DFT results

awaruite (Ni3Fe), +2.4% biaxial (001) strain at constant perpendicular cell length
functional: MACE-MPA-0 (machine-learned potential)
E_strained − E_unstrained: 17.18 meV/atom
avg. in-plane stress (+ = tension): 9.636 GPa

ordered ScTa0.5Nb0.5O4 (C2)
functional: DFT (r2SCAN)
conduction-band effective mass: 2.35 m₀

VWO5 (Amm2), on the lattice of RuWO5
functional: HISS
largest local spin magnetic moment μ_spin: 0.888 μB

Al2 Ga1 In3 N6 (C2/m)
functional: DFT (PBEsol)
hole effective mass (harmonic mean over directions): 0.577 m₀
arithmetic mean of the Voigt and Reuss shear moduli: 124.3 GPa
Young's modulus (Voigt–Reuss–Hill average): 311.4 GPa
Hill-averaged Poisson ratio: 0.252
v_L (polycrystal): 7.216 km s⁻¹

ordered Mg0.5Hg0.5S (R-3m), ε_biax = -0.5% in the (0001) plane
functional: DFT (PBEsol)
volume per atom: 24 A^3/atom

Mn2AlGe (I4mm), on the lattice of Mn2GaGe
functional: HSE12s
remark: doubtful: it relaxed to a cell whose proportions differ from the given one's by over 8%
near-Fermi-level density of states (DOS, window half-width ≈ 0.2 eV): 0.363 states/eV per atom
Fermi velocity averaged over the Fermi surface: 3.890 10⁵ m/s

Mg5OSe4 (I-4m2)
functional: MACE-MPA-0+D3(BJ) (machine-learned potential)
lowest Γ-point phonon frequency excluding acoustic modes (imaginary reported as negative): 44.18 cm-1

As1 Cu3 S4 (Pmn2_1), ε_biax = -0.5% in the (100) plane
functional: DFT (r2SCAN)
E_strained − E_unstrained: 0.435 meV/atom
avg. in-plane stress (+ = tension): -0.773 GPa

Ba6 S3 Se5 Zr1 (Fmm2)
functional: revTPSS
remark: doubtful: it includes the strain energy of another functional's geometry
mixing energy relative to Ba6ZrS8 and Ba6ZrSe8 in the Fm-3m structure: 9.231 meV/atom

Ba3Ca4O7 (Immm)
functional: DSH
computed band gap: 5.3 eV

N4 Ta1 Ti2 Zr1 (I4/mmm)
functional: hybrid DFT (HSE06)
near-Fermi-level density of states (DOS, window half-width ≈ 0.2 eV): 0.352 states/eV per atom

Co1 Ni1 Zr4 (I422)
functional: LAK
computed band gap: 0.0 eV

Ba2 Hg1 O3 (R-3m)
functional: PET-OMat-S+D3(BJ) (machine-learned potential)
elastic tensor component C44: 5.86 GPa
Hill-averaged Poisson ratio: 0.394
v_L (polycrystal): 3.438 km s⁻¹
aggregate shear-wave velocity V_S: 1.437 km s⁻¹
Debye temperature Θ_D from the average sound velocity: 169.8 K

Mo1 Ta2 W2 (I4mm)
functional: EAM (force field)
volume per atom: 17 A^3/atom

ordered W0.5Mo0.5Pt (P4/mmm)
functional: DFT (PBEsol)
bulk modulus K: 312 GPa

Co1 Fe1 Si1 Ti1 (F-43m)
functional: LAK
volume per atom: 12 A^3/atom